First-principles data

When TiSi2 (010) (Fddd) covered by TaB2 (10-11) is calculated with r2SCAN+rVV10, the work of separation W_sep is 2.71 J m⁻², the minimum distance across the interface d_min is 2.06 Å and the contact potential is 0.155 eV.